r²SCAN run on ScZrCd6 (P-6m2) finished: maximum ρλ over the transport axes = 21.9 ×10⁻¹⁶ Ω m²
r²SCAN run on Au3CuLa3 (Imm2) finished: elastic stiffness C44 = 11.4 GPa, elastic stiffness C55 = 6.8 GPa, elastic stiffness C66 = 23.4 GPa